Calculations on a Ga-site vacancy next to a H interstitial defect in cubic GaP (charge -1, spin 1/2, about Cs symmetry, nucleus: P with 3 Ga at 2.32 to 2.34 Å, 3.67 Å from the atom with the most spin, mean of 2 alike) with r2SCAN on HSE06 geometries yield a local spin population from Voronoi analysis of 0.058 electrons.
With rev-vdW-DF2//r2SCAN+rVV10, we obtain for the reaction Pb* + F* + Ga(NMe2)3(g) → Pb(NMe2)* + GaF(NMe2)2(g) at a top Pb atom (originally bonded to 7 F) on β-PbF2 (111) surface (1.35 nm² slab cell) (remark: not checked against measurements; may include a rearrangement of the surface) an energy change on ligand uptake of 1.03 eV.
With DFT-PBEsol, we obtain for a perfect crystal of fcc Cu (pulled normal to (001) at 0 K with the lateral lattice held and no shear, in its smallest cell, which allows no slip, tension positive) an axial stress at an applied strain of 33.75% of 28.0 GPa, an axial stress at an applied strain of 34.5% of 28.0 GPa, an axial stress at an applied strain of 36% of 27.8 GPa, an axial stress at an applied strain of 39% of 27.4 GPa and an axial stress at an applied strain of 42% of 26.7 GPa.
Calculations on the band of the Mo-O stretch of O bonded to Ga and Mo (mixed with the Ga-O stretch of O bonded to Ga and Mo; bend of OH bonded to two Zn; one mode per cell) at the reacting site before the step O-MoO2Cl* + H2O → O-MoO2(OH)* + HCl (earlier: MoO2Cl2 binds at O-H and loses Cl as HCl) on amorphous InGaZnO4 with 6.9 OH per nm² (1.2 nm² cell) with r2SCAN+rVV10 (remark: such values missed their lab check in r2SCAN+rVV10; one small patch, and a learned potential made the glass) yield a harm. freq. of 841 cm-1 and a harmonic frequency of the deuterated isotopologue (D replacing H) of 838 cm-1.
With RPBE on rescaled rev-vdW-DF2 geometries, we obtain for O/CoSi2(110) with Co/Si termination, O present as an atomic layer (O at a coverage of 9.9 × 10¹⁸ atoms m⁻²) (remark: the same calculation in rev-vdW-DF2 missed its lab check on pure metals) an average O adsorption energy referenced to gaseous H2O less H2, negative if exothermic of -0.89 eV.
Calculations on C on B's site next to C on B's site in BN (F-43m) (in its lowest form at each charge) with DFT-HSE06 (remark: not checked against measurements) yield a min eig(Pij), elastic dipole tensor, q = +1, EF − E_VBM = 0 (positive for expansion) of -8.1 eV, an intermediate principal value of the force dipole tensor (elastic dipole, positive for dilation of the crystal) in the +1 charge state, EF at the valence band top of -7.7 eV and a largest principal value of the elastic dipole tensor in charge state +1 with the Fermi level at the VBM (positive for lattice expansion) of 14.6 eV.
Calculations on a Mg substitutional on In next to a Mo substitutional on In in cubic In2O3 (charge +1, spin 1/2, on the In site with 6 O at a mean 2.18 Å and the In site with 6 O at a mean 2.19 Å, about C1 symmetry, nucleus: In with 6 O at 2.11 to 2.43 Å, 3.41 Å from the atom with the most spin) with DFT-HSE06 yield a quadrupolar coupling constant CQ of ¹¹⁵In of 122 MHz, an EFG asymmetry (Vxx − Vyy)/Vzz of 0.43, a local spin population from Voronoi analysis of 0.002 electrons and a s-projected spin magnetization within the atom's PAW sphere of 0.001 electrons.
Calculations on cubic SrTiO3 (Pm-3m) with Sn on 6.25% of the Ti sites (1.0×10²¹ cm⁻³) (periodic array of neutral dopants, at the undoped r2SCAN lattice, no spin-orbit coupling) with DFT-r2SCAN (remark: not checked against measurements; forms that distort the whole host were lower) yield a folding-corrected conduction band slope dE/dk relative to the undoped band's, at the energy one electron per dopant would fill up to of 1, an unfolded conduction band (CB) weight at the Fermi level for an electron density equal to the dopant density of 70 %, a Sn character of the conduction band at the Fermi level corresponding to one electron per dopant of 0.0 % and a pre-doping CB weight on the replaced atom at EF for 1 e⁻ per dopant of 6.0 %.
With optB88-vdW//rev-vdW-DF2, we obtain for Al(CH3CH(CH2)CH3)3 adsorbed on Al/Ni-terminated NiAl(110) precovered with 1.8 dmap per nm² (1.64 nm² cell, dmap: 1-dimethylamino-2-propoxide) (remark: the same calculation in rev-vdW-DF2 missed its lab check on clean surfaces; an adsorbed state may be short-lived; the clean surface was searched harder than the layer; it binds differently on the clean surface) an adsorption energy relative to that on the clean surface (positive = destabilized) of 0.37 eV.
Calculations on a F substitutional on O next to a Ti substitutional on Hf in HfSiO4 (I4_1/amd) (charge +1, atom: F with 1 Si at 1.66 Å and 1 Hf at 2.22 Å, part of the defect) with PBEsol ΔSCF on r2SCAN geometries (remark: such values missed their lab check, which had only other elements) yield a F 1s binding energy minus that of fluorine substituting for oxygen in charge state +1 of -0.26 eV.
Calculations on C on O's site with added H near the interface of amorphous SiO2 on β-Ga2O3(-201) (3.2 Å into the β-Ga2O3 from interface 1) with DFT-r2SCAN (remark: one site in one model; a metastable level in HSE06; the same calculation in HSE06 missed its lab check) yield a (+2/+1) charge transition level above the VBM of β-Ga2O3 of 1.16 eV and a (+1/0) charge transition level above the VBM of β-Ga2O3 of 1.69 eV.
Calculations on Ta substitutional for Si at the C11b WSi2 (211) twin boundary (substituted for the most compressed Si atom, one solute atom per 0.85 nm² of grain boundary) with DFT-r2SCAN (remark: not checked against measurements) yield an energy of the segregated solute minus that of the solute on a substitutional site in bulk WSi2 of -0.92 eV.
Calculations on HfO2:Sc (Pca2₁, 6.25% cation-site substitution, 1.56% of O sites vacant for charge balance) (ε = -3% (biaxial), (111) film, Hf30Sc2O63 SQS supercell, uniform P reversal, spacer and polar layers trading places) with r2SCAN+rVV10 (remark: not checked against measurements) yield an energy barrier for polarization reversal of 53.9 meV per formula unit, an E_reversed − E_initial (dopants fixed in place) of 17.3 meV per formula unit, a switched charge density along c divided by two (Ps) of 56.5 μC/cm2 and an OOP spontaneous polarization of 34.0 μC/cm2.
Calculations on Al on a lattice site next to a monovacancy in cubic diamond (C) (spin state with total moment 0 μB for defect charge +1 and 1 μB for defect charge 0) with DFT-r2SCAN (remark: the carrier changes its orbital on the way; a real capture probably passes through an excited state; such barriers missed their lab check, and real ones can be far lower) yield an Eb,p (classical, CC diagram, q = 0 before capture) of 0.47 eV and a Marcus barrier for hole capture in charge state 0 of 0.45 eV.
With r2SCAN on r2SCAN+rVV10 geometries, we obtain for a Cl atom (bonded to Nb; Cl-Nb 2.32 Å; one of 4 alike) of intact adsorbed NbCl5 on low-cristobalite SiO2 (101) facet carrying trimethylsilyloxy groups at 2.4/nm² and OH at 2.4/nm² (adsorption density 0.61 nm⁻²) (remark: one of several forms of this termination) a Bader charge on Cl in the ground state of -0.48 e, a net Bader charge of the core-ionized chlorine atom, core-hole charge included of 0.08 e, an adsorbate's uptake of Bader electrons in response to core ionisation (overstates the charge transfer) of 0.13 and a max–min spread in initial-state Cl 2p3/2 chemical shifts among like atoms of 0.22 eV.
Calculations on an ordered monolayer of the phosphonic acid C8H19O3P (R-PO(OH)2 → RPO3H* + H*, R = octyl, H* on a surface anion) on unpassivated (110) face of rutile-structured GeO2 (surface density 3.74 molecules per nm², 2 in each cell) with rev-vdW-DF2 (remark: this kind of calculation missed its lab check; sensitive to the slab's thickness; a proton has passed between the heads, so the equation gives their average form) yield a monolayer height, measured from the uncoated surface's highest atom to the molecules' highest atom with H omitted of 8.6 Å.
Calculations on a Mg substitutional on Sc in cubic Sc2O3 (Ia-3) (at the Sc site with 6 O neighbors (average distance 2.12 Å), spin moment 1 μB in the 0 charge state and 0 μB in the -1 charge state, with the -1 charge state in a metastable structure) with HISS (remark: the same atoms are lower as another defect; such values missed their lab check) yield a PL FWHM (0 K, electron capture, initial charge 0) of 0.66 eV.
Calculations on an O atom (bonded to 2 Ga and 1 Zn; 3.92 Å from the defect) at interstitial H (charge -1; as H on metal; nearest metals Ga at 1.7 Å, Ga at 1.9 Å, Ga at 2.7 Å, Ga at 3.3 Å and Ga at 3.4 Å) in amorphous ternary oxide containing gallium and zinc in a mole ratio of 5 to 1 with LAK on r2SCAN geometries (remark: such values missed their lab check; a learned potential made the glass; usually not the lowest form at this charge) yield a NQCC C_Q for ¹⁷O of 5.40 MHz.
Calculations on a Ni interstitial defect in WO3 (P2_1/c) with r2SCAN with HSE06 band edges (remark: a lower state may be missing; less sure for a partly filled d or f shell; the host's gap is unsure) yield a (3+/4+) transition level above the valence band of 0.74 eV, a (3+/4+) transition level below the conduction band of 2.36 eV, a (2+/3+) triple donor level above the valence band of 1.50 eV and a (2+/3+) triple donor level below the conduction band of 1.61 eV.
With r2SCAN+rVV10, we obtain for the reaction S-S + H2O → S-OH + H-S of one molecule with one S-S bond in amorphous GeS2 (at one 2.06 Å bond picked for a low transition state, with the attacked S bonded to 1 S and 1 Ge, and the leaving S to 1 S and 1 Ge at an angle of 106° to the bond, in the product) (remark: a learned potential made the glass) a net charge on the attacked S by Bader partitioning of 0.24 e, a Bader charge of the leaving sulfur of -0.29 e, a net Bader charge on the reacting molecule's O of -1.17 e and a q_Bader(transferred H) of 0.00 e.
With HSE06 on r2SCAN geometries, we obtain for an O atom (bonded to 1 In, 1 Ga and 1 Zn; 3.09 Å from the defect) at interstitial H (charge -1; as a hydroxyl; nearest metals Ga at 2.3 Å, Zn at 2.6 Å, Ga at 2.6 Å, In at 2.8 Å and Zn at 2.9 Å) in amorphous indium gallium zinc oxide with an atomic ratio of In:Ga:Zn = 1:4:1 (remark: such values missed their lab check; a learned potential made the glass; metals trap two of the electrons, and in HSE06 such forms are almost never as stable as charge +1; includes a lasting rearrangement of the glass) a NQCC C_Q for ¹⁷O of 4.54 MHz.
Calculations on a Ni substitutional on Si in zinc-blende Si0.5Ge0.5 (an ordered alloy, charge -1, spin 1/2, about Cs symmetry, nucleus: Si with 4 Ge at 2.39 to 2.41 Å, 3.94 Å from the atom with the most spin, mean of 2 alike) with DD-PBE0 on HSE06 geometries (remark: not the lowest state that a search found; not HSE06's ground state; the isotropic part lacks core polarization) yield a Fermi-contact hyperfine coupling a for silicon-29 of -28.7 MHz and an A_dip(²⁹Si) (A∥ = A_iso + 2A_dip) of -4.11 MHz.
With r2SCAN-D4//ωB97X-D3(BJ), we obtain for gas-phase silyl group transfer between Al(CH3)3 and Si2Cl6 producing Al(SiCl3)(CH3)2 and SiCl3CH3 (remark: not checked against measurements) a 298 K activation enthalpy for the singlet channel measured from the separated-reactant asymptote of 83.9 kJ mol⁻¹.
Calculations on the exchange reaction Pt(CH3)F5(g) + Al(CH3)3(g) → Pt(CH3)2F4(g) + Al(CH3)2F(g) with PBE0-D3(BJ)//ωB97X-D3(BJ) (remark: not checked against measurements; a species has a lower, rearranged form; strong spin-orbit coupling is left out; a species is a high-lying triplet, not what would really form) yield a heat of reaction ΔH at 298 K of -376.2 kJ mol⁻¹.